Simulation summary

Within r2SCAN+rVV10, the reaction P(SiH3)3(g) + Cl* → P(SiH3)2* + SiH3Cl(g) (exchange with a surface group; the two bonds swap partners) at a surface Sn atom next to Ge on Ge(001) surface with a 2×1 surface unit cell and Cl termination (slab model with a 2.56 nm² lateral cell) is found to have a length of the new P-Sn bond in the product of 2.51 Å.